1. Ga3SiY (space group C2/m): r²SCAN elastic tensor component C44 37.0 GPa, elastic tensor component C55 51.9 GPa, elastic tensor component C66 38.1 GPa, elastic tensor component C15 -12.5 GPa, elastic tensor component C25 8.2 GPa, elastic tensor component C35 -24.8 GPa
2. Zr3TaMn8 (space group Cm): r²SCAN elastic tensor component C46 -5.5 GPa
3. Cr2MnTe4 (space group Fd-3m): r²SCAN+rVV10 elastic tensor component C11 80.3 GPa, elastic tensor component C12 46.8 GPa, elastic tensor component C44 25.7 GPa
4. Cu3GeTe4 (space group I-42m): r²SCAN+rVV10 elastic tensor component C11 79.5 GPa, elastic tensor component C12 51.9 GPa, elastic tensor component C13 52.5 GPa, elastic tensor component C33 79.3 GPa, elastic tensor component C44 30.4 GPa, elastic tensor component C66 28.6 GPa
5. Cr2IrRh (space group Cmmm): r²SCAN elastic tensor component C44 164 GPa, elastic tensor component C55 75.5 GPa, elastic tensor component C66 164 GPa
6. HfTi5Zn4 (space group P4/mmm): r²SCAN elastic tensor component C11 173 GPa, elastic tensor component C12 86.2 GPa, elastic tensor component C13 107 GPa, elastic tensor component C33 146 GPa, elastic tensor component C44 109 GPa, elastic tensor component C66 82.5 GPa
7. NiPSr (space group Cmce): r²SCAN elastic tensor component C11 114 GPa, elastic tensor component C12 24.6 GPa, elastic tensor component C13 27.6 GPa, elastic tensor component C22 183 GPa, elastic tensor component C23 88.6 GPa, elastic tensor component C33 162 GPa
8. HfIr2Zn (space group P4/mmm): r²SCAN elastic tensor component C11 311 GPa, elastic tensor component C12 168 GPa, elastic tensor component C13 202 GPa, elastic tensor component C33 297 GPa, elastic tensor component C44 110 GPa, elastic tensor component C66 137 GPa
9. CuPrSi (space group P63/mmc): r²SCAN elastic tensor component C11 179 GPa, elastic tensor component C12 47.5 GPa, elastic tensor component C13 68.9 GPa, elastic tensor component C33 114 GPa, elastic tensor component C44 53.4 GPa
10. C8H5CuN7O2 (space group P-1): r²SCAN+rVV10 elastic tensor component C24 2.8 GPa, elastic tensor component C25 0.3 GPa, elastic tensor component C26 0.6 GPa, elastic tensor component C34 19.7 GPa, elastic tensor component C35 8.5 GPa, elastic tensor component C36 1.1 GPa
11. CrMgO7P2 (space group P-1): r²SCAN+U elastic tensor component C24 27.3 GPa, elastic tensor component C25 -1.1 GPa, elastic tensor component C26 17.1 GPa, elastic tensor component C34 17.4 GPa, elastic tensor component C35 -16.6 GPa, elastic tensor component C36 0.9 GPa
12. Bi3In4Pb (space group I4/mcm): r²SCAN+rVV10 elastic tensor component C11 64.1 GPa, elastic tensor component C12 57.9 GPa, elastic tensor component C13 27.4 GPa, elastic tensor component C33 65.6 GPa, elastic tensor component C44 18.8 GPa, elastic tensor component C66 8.5 GPa
13. GaInMg14 (space group P4/mmm): r²SCAN elastic tensor component C11 76.0 GPa, elastic tensor component C12 18.2 GPa, elastic tensor component C13 32.6 GPa, elastic tensor component C33 61.4 GPa, elastic tensor component C44 26.7 GPa, elastic tensor component C66 18.2 GPa
14. CaInMg (space group Pnma): r²SCAN elastic tensor component C44 36.4 GPa, elastic tensor component C55 13.4 GPa, elastic tensor component C66 23.1 GPa
15. AsCHfNb (space group P-3m1): r²SCAN elastic tensor component C11 337 GPa, elastic tensor component C12 103 GPa, elastic tensor component C13 139 GPa, elastic tensor component C33 364 GPa, elastic tensor component C44 173 GPa, elastic tensor component C14 -1.9 GPa
16. AlFeLa2 (space group Cm): r²SCAN elastic tensor component C44 1.8 GPa, elastic tensor component C55 11.5 GPa, elastic tensor component C66 21.5 GPa, elastic tensor component C15 -1.9 GPa, elastic tensor component C25 3.2 GPa, elastic tensor component C35 -1.2 GPa